TiMnRhGe (F-43m), -1.6% biaxial strain in the (001) plane
functional: HSE06
remark: without LO-TO splitting
highest Γ-point phonon frequency: 301 cm⁻¹

ordered Sr$_{0.75}$Ca$_{0.25}$Br$_2$ (No. 139), -1.5% strain applied along the [001] axis
functional: GW (G₀W₀@r2SCAN)
calculated minimum vertical band gap: 6.274 eV